When one F atom on free-standing single-layer 1H-WSe$_2$ with an opposite-face Se divacancy of minimal separation is calculated with transition-state theory on r2SCAN+rVV10 (remark: not checked against measurements; bonds of the sheet break open; only between two bound sites, not for getting free; leaving the opening costs more; rough, by a factor of ten or more; no tunnelling), the log10 of the rate of crossing the barrier through the sheet in s⁻¹ (from where it lands, 25 °C) is -23.3, the log10 of the prefactor for crossing the barrier through the sheet in s⁻¹ (from where it lands, 25 °C) is 12.9, the log10 of the rate of crossing the barrier through the sheet in s⁻¹ (from where it lands, 400 °C) is -3.1 and the log10 of the prefactor for crossing the barrier through the sheet in s⁻¹ (from where it lands, 400 °C) is 12.9. We ran transition-state theory on HSE06-D3(BJ) on r2SCAN+rVV10 geometries on one Cl atom on free-standing bicrystalline graphene with a 21.8° misorientation (pentagon-heptagon tilt boundary) (remark: not checked against measurements; bonds of the sheet break open; a lower site may be missing; the atom probably desorbs more easily than it passes; rough, by a factor of ten or more; no tunnelling) and found that its log10 of the rate of crossing the barrier through the sheet in s⁻¹ (from where it lands, 25 °C) is -135.2 and its log10 of the rate of crossing the barrier through the sheet in s⁻¹ (from where it lands, 400 °C) is -53.5. We ran transition-state theory on r2SCAN+rVV10 on one H atom on free-standing monolayer 1H-WSe2 with two Se vacancies, one in each face and as close as they can be (remark: not checked against measurements; only between two bound sites, not for getting free; rough, by a factor of ten or more; no tunnelling) and found that its log10 of the rate of crossing the barrier through the sheet in s⁻¹ (from where it lands, 25 °C) is 3.7, its log10 of the prefactor for crossing the barrier through the sheet in s⁻¹ (from where it lands, 25 °C) is 12.2, its log10 of the rate of crossing the barrier through the sheet in s⁻¹ (from where it lands, 400 °C) is 9.0 and its log10 of the prefactor for crossing the barrier through the sheet in s⁻¹ (from where it lands, 400 °C) is 12.7.